Calculated properties

[DFT-r2SCAN] nickel monoaluminide (Pm-3m), solute Nb atoms, rich limits set by the pure elements or spontaneous vacancies, ignoring other compounds (remark: this method missed its lab check; this route is in doubt): equilibrium activation energy of diffusion by Ni vacancies, from its most stable site (Ni-rich) = 6.17 eV, equilibrium activation energy of diffusion by Al vacancies, from its most stable site (Ni-rich) = 2.75 eV, equilibrium activation energy of diffusion by Ni vacancies, from its most stable site (Al-rich) = 3.00 eV, equilibrium activation energy of diffusion by Al vacancies, from its most stable site (Al-rich) = 3.80 eV
[DFT-r2SCAN] dinickel silicide (Pnma), solute Mg atoms, rich limits set by the pure elements or spontaneous vacancies, ignoring other compounds (remark: this method missed its lab check): equilibrium activation energy of diffusion by Ni vacancies, from its most stable site (Ni-rich) = 4.08 eV, equilibrium activation energy of diffusion by Ni vacancies, from its most stable site (Si-rich) = 1.65 eV